First-principles data

According to r²SCAN, Pd5Mn3 in Cmmm has an energy lowering from the most stable collinear to a spiral spin structure of 0.0 meV per magnetic atom, a twist rate of the spin spiral of 0 ° per nm, a deviation from collinearity of the nearest mutually rotated spins in the spin spiral of 0.00 degrees and a proportion of the spin-twist energy penalty cancelled by competing interactions of 5 %.
According to r²SCAN+U, CoMgO2 in P21/m has an energy lowering from the most stable collinear to a spiral spin structure of 0.0 meV per magnetic atom, a twist rate of the spin spiral of 0 ° per nm, a deviation from collinearity of the nearest mutually rotated spins in the spin spiral of 0.00 degrees and a proportion of the spin-twist energy penalty cancelled by competing interactions of 5 %.